Simulation summary

rock-salt ZnO, (110) face, 15.1 Å thick film; r²SCAN; surface energy: 1.76 J/m2